Compound, Case, Method, Remark, Result
InGaZnO4 in a low-density amorphous state at 5.53 g/cm³, "O atom (neighbours Ga at 1.83 Å (which has 5 O), Zn at 1.90 Å (4 O), Zn at 1.91 Å (4 O)), defect-free, quenched sample 7, 1 eV broadening, energy scale calibrated to ZnO's measured peak", LAK with a full core hole on r²SCAN geometries, such values missed their lab check; a learned potential made the glass, photon energy at which the O K-edge absorption cross section first reaches 0.25 Mb 531.91 eV; centre of gravity of the oxygen K-edge X-ray absorption spectrum over 528–548 eV 538.73 eV; photon energy of the 1st of 3 absorption maxima at the oxygen K edge 534.1 eV; O K-edge absorption peak energy (2nd of 3 peaks) 536.4 eV; hν at O K-edge XAS peak 3 of 3 541.4 eV
fluorinated monoclinic HfO2(-111) with 18.3 × 10¹⁴ F atoms/cm², "one impact of a neutral 50 eV Ne atom, incident along the normal, on a line that passes 1.14 Å from F 1.0 Å above the top and 1.30 Å from Hf 0.5 Å below the top, slab at 0 K", PBEsol on r²SCAN geometries, "not checked against measurements; one trajectory, not a mean", "net reaction energy of the Ne impact, relaxed slab with Ne and all ejecta at rest, against the untouched slab and free projectile 1.31 eV"
non-crystalline Si2N2O, "reaction Si-N + HCl → Si-Cl + H-N of one molecule with one Si-N bond, at one 1.76 Å bond picked as typical, with the attacked Si bonded to 1 O and 3 N, and the leaving N to 3 Si at angles of 134° and 139° to the bond", r²SCAN+rVV10, "barely checked against measurements; a learned potential made the glass; probably about 0.2 eV too low, to judge by coupled cluster on molecules", transition state energy ETS (referenced to the free gas and pristine glass) 2.91 eV; barrier height from the molecule's lowest-energy configuration adjacent to the bond 0.60 eV
w-AlN, "O_N–S_N center, charge +1, spin 1/2, about C1 symmetry, nucleus: O with 4 Al at 1.87 to 2.04 Å, part of the defect, 1.97 Å from the atom with the most spin", PBEsol on HSE06 geometries, this charge is never the stable one, ¹⁷O A_iso -190 MHz; A_dip(¹⁷O) (A∥ = A_iso + 2A_dip) -9.39 MHz; eQV_zz/h at the ¹⁷O nucleus 1.18 MHz; Voronoi spin population of the atom 0.091 electrons
α-cristobalite SiO2(101) with 4.9 single silanols per nm², "band of the wag of CH2 bonded to C and Mo (mixed with the rock of CH3 bonded to C; one mode per cell) at the reacting site after the step O-MoCl4* + AlEt3 → O-MoEtCl3* + AlEt2Cl (earlier: MoCl5 binds at O-H and loses Cl as HCl), 1.6 nm² cell", rev-vdW-DF2, not checked against measurements; the product may have lower forms, infrared intensity per cell for polarization perpendicular to the surface 1.2 km/mol
the gas-phase dissociative electron attachment e⁻ + NbCl4(OtBu) → NbCl4 + OtBu⁻, -, ωB97M-V//ωB97X-D3(BJ), not checked against measurements, 0 K thermochemical limit for the reaction 1.57 eV
a-Ta2O5 with OH coverage of 4.7 nm⁻², "surface O atom (bonded to H and Ta, and to Al of the adsorbate; 2.3 Å below the adsorbate-free surface's top heavy atom) beside the adsorbed product of the step O-H* + O-AlMe2* → (O)2AlMe* + CH4 (earlier: AlMe3 monomer binds at O-H and loses Me as CH4), coverage 0.79 per nm²", r²SCAN ΔSCF on r²SCAN+rVV10 geometries, "its lab check passed, but had no case like this; one small patch, and a learned potential made the glass; the surface is metastable, as it has a lower form; the product may have lower forms", "EB(O 1s) (adsorbate-free surface E_vac = 0, calibrated to one experimental line) 537.15 eV; O 1s CLS relative to the substrate component 1.92 eV; O 1s initial-state shift vs. the substrate line 0.47 eV; relaxation contribution to the O 1s chemical shift with respect to the substrate peak 1.45 eV"
S on O's site near the interface of amorphous HfO2 on monolayer MoS2, "5.5 Å into the amorphous HfO2 from interface 2, at a site bonded to 3 Hf", HISS, one site in one model; one charge is only metastable; not converged with the cell's size; its depth differs with its charge; the same calculation in HSE06 missed its lab check, ε(+2/+1) − E_VBM (monolayer MoS2) 2.60 eV
decomposition of SiCl2I2* into SiClI2* and Cl* over Ni/Si-terminated NiSi(010) (lattice constants ordered b < a < c), -, RPBE//rev-vdW-DF2, "the path may rise further; only an estimate, as no saddle converged; the reactant is unbound in this method, so this means little", transition-state energy relative to the adsorbed reactant 0.24 eV
[Sn(C5H7O2)(OH)(H2O)](aq), "distorted seesaw, singlet, ligand bound by 2 carbonyl O; ligand, in any protonation state: acetylacetonate", ωB97M-V/SMD//B3LYP-D4 with no outer waters, -, HOMO level -8.863 eV; LUMO level (possibly a diffuse orbital) 0.611 eV; solvation energy from a continuum solvent model -67.4 kJ mol⁻¹; electric dipole moment (μ) 5.45 D
4H-SiC, "Mg_Si–N_C center, 4H polytype, charge 0, spin 1/2, on the hexagonal site of C and the quasi-cubic site of Si, about C1 symmetry, nucleus: Mg with 3 C at 2.06 to 2.18 Å and 1 N at 2.07 Å, part of the defect, 2.18 Å from the atom with the most spin", PBEsol on HSE06 geometries, -, magnesium-25 quadrupole coupling constant eQV_zz/h 9.18 MHz; Voronoi spin population of the atom 0.044 electrons
"Br-covered GaAs(110) at a coverage of 8.9 Br atoms/nm², starting from the clean surface", "reaction 1/2 Br2(g) → Br(surface), 1.35 nm² cell", HSE06//r²SCAN+rVV10, "r2SCAN+rVV10 missed its lab check on metals; a rebuilt layer, which a real surface needn't reach", average reaction energy from zero to this coverage -1.30 eV; mean differential reaction energy over the coverage step from 5.9 per nm² to this coverage -0.97 eV